Tersoff (force field) predicts that SiGe [P-6m2] (+1.6% uniaxial strain along [11-20]) has a strain energy of 2.416 meV/atom and a uniaxial normal stress (compression negative) of 2.284 GPa.
MACE-MPA-0 (machine-learned potential) predicts that the lanthanum iron silicide LaFeSi [P4/nmm] (+0.5% uniaxial strain along [110]) has a strain energy of 0.211 meV/atom and a uniaxial normal stress (compression negative) of 0.691 GPa.
vdW-DF2 predicts that the gallium nitride GaN (+1.5% biaxial strain in the (0001) plane) has a strain energy of 5.561 meV/atom and a direction-averaged in-plane stress σ_ip (positive for tension) of 4.638 GPa.
MACE-MPA-0 (machine-learned potential) gives the manganese sulfide MnS [Cmc2_1] (+1.5% shear strain between [100] and [010]) (remark: doubtful) a strain energy of 0.131 meV/atom and a shear stress of 0.118 GPa.
PET-MAD-S 1.6 (machine-learned potential) gives the gold cobalt arsenide AuCoAs2 [P-3m1] (+3% biaxial strain in the (10-10) plane, other dimensions held) (remark: doubtful: the cell's symmetry or starting geometry may have kept it from a lower structure) a strain energy of 23.18 meV/atom.
PET-OMAD-S (machine-learned potential) gives Ba2TiSnO6 [P4/mmm] (+3% biaxial strain in the (001) plane) a strain energy of 21.46 meV/atom and a direction-averaged in-plane stress σ_ip (positive for tension) of 8.115 GPa.
SevenNet-l3i5 (machine-learned potential) gives the hafnium zirconium titanium nitride HfZr3Ti2N6 [P-3m1] (+1% uniaxial strain along [11-20]) a strain energy of 1.015 meV/atom and a uniaxial normal stress (compression negative) of 2.861 GPa.
GFN1-xTB (tight binding) gives SnSi2Ge3 [Imm2] (+1% uniaxial strain along [001], other dimensions held) a strain energy of 0.802 meV/atom and a uniaxial normal stress (compression negative) of 1.058 GPa.
EAM (force field) gives CoNiAl3 [R3m] (-1% biaxial strain in the (0001) plane) a strain energy of 2.955 meV/atom and a direction-averaged in-plane stress σ_ip (positive for tension) of -3.679 GPa.
DFT-PBEsol predicts that Ca3PCl3 perovskite (+1.2% shear strain between [110] and [001]) has a strain energy of 0.238 meV/atom and a shear stress of 0.254 GPa.
DFT-PBE predicts that ZnSnN2 [R3m] (+1.5% biaxial strain in the (11-20) plane) has a strain energy of 4.409 meV/atom and a direction-averaged in-plane stress σ_ip (positive for tension) of 3.446 GPa.
DFT-PBE gives TaNbCo4 [P-6m2] (+1.6% biaxial strain in the (0001) plane, other dimensions held) (remark: doubtful) a strain energy of 8.666 meV/atom.
DFT (r2SCAN) gives the barium lead tin oxide Ba2PbSnO6 [P4/mmm] (-1% uniaxial strain along [110]) a strain energy of 1.211 meV/atom and a uniaxial normal stress (compression negative) of -2.357 GPa.
SevenNet-0 (machine-learned potential) predicts that the magnesium zinc oxide Mg2Zn5O7 [Cm] (-2.4% biaxial strain in the (001) plane) has a strain energy of 9.360 meV/atom and a direction-averaged in-plane stress σ_ip (positive for tension) of -5.038 GPa.
PET-OMat-S+D3(BJ) (machine-learned potential) gives SnGeSiN4 [Cm] (+1% biaxial strain in the (001) plane, other dimensions held) a strain energy of 3.678 meV/atom and a direction-averaged in-plane stress σ_ip (positive for tension) of 5.502 GPa.
DFT-PBE predicts that Co4GeSi3 [R3] (+0.5% biaxial strain in the (0001) plane) has a strain energy of 0.553 meV/atom and a direction-averaged in-plane stress σ_ip (positive for tension) of 1.851 GPa.
DFT-PBE gives the hafnium zirconium oxide Hf3ZrO8 [Pmm2] (+1% uniaxial strain along [010]) a strain energy of 0.707 meV/atom and a uniaxial normal stress (compression negative) of 2.099 GPa.
DFT-PBEsol gives Sn2S3Se [Ima2] (+2% biaxial strain in the (001) plane, other dimensions held) a strain energy of 5.255 meV/atom and a direction-averaged in-plane stress σ_ip (positive for tension) of 1.764 GPa.
GFN1-xTB (tight binding) gives GaAl2As3 [P3m1] (-0.8% uniaxial strain along [1-100]) a strain energy of 0.356 meV/atom and a uniaxial normal stress (compression negative) of -0.626 GPa.
PET-OMat-S+D3(BJ) (machine-learned potential) predicts that GeSi5N8 [R-3m] (+0.75% biaxial strain in the (0001) plane) has a strain energy of 2.236 meV/atom and a direction-averaged in-plane stress σ_ip (positive for tension) of 5.513 GPa.
PET-MAD-S 1.6 (machine-learned potential) predicts that YSc2InN4 [R3m] (+1.5% biaxial strain in the (0001) plane, other dimensions held) has a strain energy of 7.639 meV/atom and a direction-averaged in-plane stress σ_ip (positive for tension) of 6.309 GPa.
SevenNet-0+D3(BJ) (machine-learned potential) gives InGa3Te2Se2 [P3m1] (-0.8% biaxial strain in the (0001) plane) a strain energy of 0.819 meV/atom and a direction-averaged in-plane stress σ_ip (positive for tension) of -0.596 GPa.
DFT-PBEsol predicts that Cd5Se2Te3 [I-4m2] (+2.4% shear strain between [110] and [001]) has a strain energy of 1.141 meV/atom and a shear stress of 0.482 GPa.
CHGNet 0.3.0+D3(BJ) (machine-learned potential) predicts that Sn2GeSe6 [C2/m] (+2.4% biaxial strain in the (001) plane) has a strain energy of 3.324 meV/atom and a direction-averaged in-plane stress σ_ip (positive for tension) of 0.805 GPa.
DFT-PBE gives the lithium silver chloride LiAg3Cl4 [C2/m] (+3% biaxial strain in the (001) plane, other dimensions held) a strain energy of 6.653 meV/atom and a direction-averaged in-plane stress σ_ip (positive for tension) of 2.012 GPa.
DFT-PBE predicts that the rubidium calcium indium phosphide RbCaInP2 [P-4m2] (+2.4% biaxial strain in the (001) plane, other dimensions held) has a strain energy of 7.641 meV/atom and a direction-averaged in-plane stress σ_ip (positive for tension) of 1.367 GPa.
PET-MAD-S 1.6 (machine-learned potential) gives W3MoO12 [Pmm2] (+2.25% biaxial strain in the (001) plane, other dimensions held) a strain energy of 19.55 meV/atom and a direction-averaged in-plane stress σ_ip (positive for tension) of 9.627 GPa.
DFT-PBEsol gives chalcopyrite MgSiN2 [I-42d] (-1.2% biaxial strain in the (001) plane) a strain energy of 1.608 meV/atom and a direction-averaged in-plane stress σ_ip (positive for tension) of -2.002 GPa.
GFN1-xTB (tight binding) gives Ge2Si3 [C2/m] (+2.4% biaxial strain in the (001) plane) a strain energy of 10.04 meV/atom and a direction-averaged in-plane stress σ_ip (positive for tension) of 2.831 GPa.
SevenNet-l3i5 (machine-learned potential) predicts that B2 RuAl (-2.4% uniaxial strain along [001]) has a strain energy of 6.159 meV/atom and a uniaxial normal stress (compression negative) of -6.105 GPa.
DFT (LDA) predicts that SnSi3O8 [C2/m] (-1% uniaxial strain along [010]) (remark: doubtful: it includes the strain energy of another functional's geometry) has a strain energy of -0.439 meV/atom.
DFT-PBEsol gives the barium zirconium titanium oxide Ba3ZrTi2O9 [P4mm] (-2.4% biaxial strain in the (001) plane) a strain energy of 12.82 meV/atom and a direction-averaged in-plane stress σ_ip (positive for tension) of -6.071 GPa.